B6 Nb2 Ta3 [Cmmm] | r2SCAN | mean Bader basin volume V$_{Bader}$ of Ta: 12.5 Å3 | mean Bader basin volume V$_{Bader}$ of Nb: 12.6 Å3 | mean Bader basin volume V$_{Bader}$ of B: 9.2 Å3
Ge2 Ir1 U1 [Immm] | r2SCAN | mean Bader basin volume V$_{Bader}$ of U: 20.9 Å3 | mean Bader basin volume V$_{Bader}$ of Ir: 21.4 Å3 | mean Bader basin volume V$_{Bader}$ of Ge: 17.4 Å3
Ag1 La1 S1 Se1 [R$\bar{3}$m] | r2SCAN+rVV10 | mean Bader basin volume V$_{Bader}$ of Ag: 22.0 Å3 | mean Bader basin volume V$_{Bader}$ of La: 21.2 Å3 | mean Bader basin volume V$_{Bader}$ of Se: 29.1 Å3 | mean Bader basin volume V$_{Bader}$ of S: 28.4 Å3
NaCrV2O7 [C2] | r2SCAN+U | mean Bader basin volume V$_{Bader}$ of Na: 8.3 Å3 | mean Bader basin volume V$_{Bader}$ of Cr: 7.8 Å3 | mean Bader basin volume V$_{Bader}$ of V: 7.4 Å3 | mean Bader basin volume V$_{Bader}$ of O: 15.1 Å3
Zr4Cu2C [Fd-3m] | r2SCAN | mean Bader basin volume V$_{Bader}$ of Zr: 16.2 Å3 | mean Bader basin volume V$_{Bader}$ of Cu: 19.9 Å3 | mean Bader basin volume V$_{Bader}$ of C: 14.4 Å3
Y2Ni5Cu5 [Pmmm] | r2SCAN | mean Bader basin volume V$_{Bader}$ of Y: 14.6 Å3 | mean Bader basin volume V$_{Bader}$ of Ni: 13.4 Å3 | mean Bader basin volume V$_{Bader}$ of Cu: 13.8 Å3
B2 Ga1 Ni6 [Immm] | r2SCAN | mean Bader basin volume V$_{Bader}$ of Ni: 10.3 Å3 | mean Bader basin volume V$_{Bader}$ of Ga: 10.7 Å3 | mean Bader basin volume V$_{Bader}$ of B: 6.9 Å3
NbCuZnGa [Pmmm] | r2SCAN | mean Bader basin volume V$_{Bader}$ of Nb: 14.9 Å3 | mean Bader basin volume V$_{Bader}$ of Cu: 14.0 Å3 | mean Bader basin volume V$_{Bader}$ of Zn: 13.8 Å3 | mean Bader basin volume V$_{Bader}$ of Ga: 15.4 Å3
Ga3 La4 Zn1 [I4/mmm] | r2SCAN | mean Bader basin volume V$_{Bader}$ of La: 25.0 Å3 | mean Bader basin volume V$_{Bader}$ of Zn: 26.1 Å3 | mean Bader basin volume V$_{Bader}$ of Ga: 29.6 Å3
C2 S1 Sc4 Sn1 [P$\bar{6}$m2] | r2SCAN | mean Bader basin volume V$_{Bader}$ of Sc: 10.3 Å3 | mean Bader basin volume V$_{Bader}$ of Sn: 33.7 Å3 | mean Bader basin volume V$_{Bader}$ of C: 18.3 Å3 | mean Bader basin volume V$_{Bader}$ of S: 23.2 Å3
Na1 O6 Ta1 Yb2 [Pmn2$_1$] | r2SCAN | mean Bader basin volume V$_{Bader}$ of Na: 8.7 Å3 | mean Bader basin volume V$_{Bader}$ of Yb: 12.7 Å3 | mean Bader basin volume V$_{Bader}$ of Ta: 9.0 Å3 | mean Bader basin volume V$_{Bader}$ of O: 15.3 Å3
Ba3 C4 N8 Na2 [P2$_1$/c] | r2SCAN | mean Bader basin volume V$_{Bader}$ of Na: 8.5 Å3 | mean Bader basin volume V$_{Bader}$ of Ba: 24.9 Å3 | mean Bader basin volume V$_{Bader}$ of C: 6.6 Å3 | mean Bader basin volume V$_{Bader}$ of N: 18.2 Å3
P3N3Br3F3 [Cmc21] | r2SCAN+rVV10 | mean Bader basin volume V$_{Bader}$ of P: 4.9 Å3 | mean Bader basin volume V$_{Bader}$ of N: 19.4 Å3 | mean Bader basin volume V$_{Bader}$ of Br: 37.4 Å3 | mean Bader basin volume V$_{Bader}$ of F: 16.6 Å3
B4 Sc1 Ta1 [Immm] | r2SCAN | mean Bader basin volume V$_{Bader}$ of Sc: 8.7 Å3 | mean Bader basin volume V$_{Bader}$ of Ta: 12.2 Å3 | mean Bader basin volume V$_{Bader}$ of B: 8.8 Å3
K1 Mo1 O8 P2 [P2$_1$/c] | r2SCAN+U | mean Bader basin volume V$_{Bader}$ of K: 20.3 Å3 | mean Bader basin volume V$_{Bader}$ of Mo: 9.7 Å3 | mean Bader basin volume V$_{Bader}$ of P: 2.9 Å3 | mean Bader basin volume V$_{Bader}$ of O: 16.5 Å3
Ba3 In1 Sb3 [Cmce] | r2SCAN+rVV10 | mean Bader basin volume V$_{Bader}$ of Ba: 31.4 Å3 | mean Bader basin volume V$_{Bader}$ of In: 23.5 Å3 | mean Bader basin volume V$_{Bader}$ of Sb: 54.3 Å3
B1 Ir1 Mg1 [P$\bar{6}$m2] | r2SCAN | mean Bader basin volume V$_{Bader}$ of Mg: 5.9 Å3 | mean Bader basin volume V$_{Bader}$ of Ir: 27.6 Å3 | mean Bader basin volume V$_{Bader}$ of B: 9.1 Å3
C16H20Fe4MoN4O20 [I-42m] | r2SCAN+rVV10 | mean Bader basin volume V$_{Bader}$ of N: 10.4 Å3 | mean Bader basin volume V$_{Bader}$ of H: 5.2 Å3 | mean Bader basin volume V$_{Bader}$ of Fe: 8.6 Å3 | mean Bader basin volume V$_{Bader}$ of Mo: 11.7 Å3 | mean Bader basin volume V$_{Bader}$ of C: 6.7 Å3 | mean Bader basin volume V$_{Bader}$ of O: 15.8 Å3
C$_7$H$_7$ClO$_4$ [P$\bar{1}$] | r2SCAN+rVV10 | mean Bader basin volume V$_{Bader}$ of C: 8.9 Å3 | mean Bader basin volume V$_{Bader}$ of H: 3.5 Å3 | mean Bader basin volume V$_{Bader}$ of O: 17.5 Å3 | mean Bader basin volume V$_{Bader}$ of Cl: 27.8 Å3
Co2 Sn1 Zr1 [P6$_3$/mmc] | r2SCAN | mean Bader basin volume V$_{Bader}$ of Co: 15.2 Å3 | mean Bader basin volume V$_{Bader}$ of Zr: 14.0 Å3 | mean Bader basin volume V$_{Bader}$ of Sn: 20.6 Å3
Co1 Si1 Zr4 [P4/mcc] | r2SCAN | mean Bader basin volume V$_{Bader}$ of Zr: 18.2 Å3 | mean Bader basin volume V$_{Bader}$ of Co: 19.2 Å3 | mean Bader basin volume V$_{Bader}$ of Si: 22.0 Å3
O12 Pa3 Rb4 U1 [Im$\bar{3}$m] | r2SCAN | mean Bader basin volume V$_{Bader}$ of Rb: 22.6 Å3 | mean Bader basin volume V$_{Bader}$ of Pa: 15.7 Å3 | mean Bader basin volume V$_{Bader}$ of U: 15.5 Å3 | mean Bader basin volume V$_{Bader}$ of O: 15.1 Å3
Eu2Ti2O7 [Fd-3m] | r2SCAN | mean Bader basin volume V$_{Bader}$ of Eu: 14.6 Å3 | mean Bader basin volume V$_{Bader}$ of Ti: 6.9 Å3 | mean Bader basin volume V$_{Bader}$ of O: 12.8 Å3
Mg30 Mn1 O32 Sr1 [P4/mmm] | r2SCAN+U | mean Bader basin volume V$_{Bader}$ of Sr: 13.1 Å3 | mean Bader basin volume V$_{Bader}$ of Mg: 4.5 Å3 | mean Bader basin volume V$_{Bader}$ of Mn: 9.1 Å3 | mean Bader basin volume V$_{Bader}$ of O: 14.3 Å3